Task: estimate the PBEsol on r2SCAN+rVV10 geometries result for a free-standing (001) film of 6 cation layers cut from monoclinic (P21/c) ZrO2 (2×1 cell, bare, doped with 1 Nb for Zr and 1 N for O per 54 Å² cell, dopants in the second cation layer) (remark: the same calculation in r2SCAN+rVV10 missed its lab check).
Answer: segregation energy from the film's middle (negative if favorable) -0.079 eV per Nb